Computed values

| Crystal | Case | Functional | Remark | Isotropic ⁶⁷Zn hyperfine coupling a [MHz] | Axial ⁶⁷Zn hyperfine coupling b (A∥ = a + 2b) [MHz] |
|---|---|---|---|---|---|
| wurtzite ZnO | N-Ag pair (NO–AgZn), charge 0, spin 1, about C1 symmetry, nucleus: Zn with 3 O at 1.95 to 1.98 Å and 1 N at 1.97 Å, 1.97 Å from the atom with the most spin | DD-PBE0 on HSE06 geometries | the ground state is unsure; the isotropic part lacks core polarization | -12.4 | 1.53 |